Computed values

Task: estimate the diffusion Monte Carlo on cohesion (with LDA's fixed nodes) result for ICl3 (#2).
Answer: E_coh (DMC) 1.44 eV/atom

Task: estimate the diffusion Monte Carlo on cohesion (with LDA's fixed nodes) result for antifluorite Li2Te (Fm-3m).
Answer: E_coh (DMC) 3.10 eV/atom
Measurements on it find a cohesive energy of 2.97 eV per atom (heats of formation).